polar orthorhombic HfO2 (space group 29) with cation-site Eu at 18.8% and compensating O vacancies on 4.69% of the O sublattice, stress-free, one quasi-random Hf26Eu6O61 cell, single domain, axis 1 the long one and 3 along the polarization as counted from fluorite | r²SCAN+rVV10 (remark: the polar phase is strongly distorted; a more distorted form of the stress-free polar phase is lower) | clamped-ion elastic modulus C33 428 GPa